Computed values

Compound, Symmetry, System, Theory, Electronic DOS in a window of about ±0.4 eV centered on the Fermi energy [states/eV per atom]
ZrHf₂C₂, "R-3m, rhombohedral", "carbon-site nitrogen (N(C)), substitution level 1/14", GGA-PBEsol, 0.482
SnSi5C4Ge2, Pmm2, "neutral Si vacancy (site 5 of 5), 48-atom cell", r²SCAN, 0.081